Calculated properties

- Ba$_{3}$SrZr$_{2}$Sn$_{2}$O$_{12}$ (I4mm, #107): rigid-ion Morse (force field) (remark: doubtful: the cell and its end members may not have kept one structure) energy of mixing from Ba2ZrSnO6 and Sr2ZrSnO6 in the P4/mmm structure 0.529 meV/atom